With r2SCAN, we obtain for MgNbFe₄ (F-43m) a net moment of 1.2 μB/atom.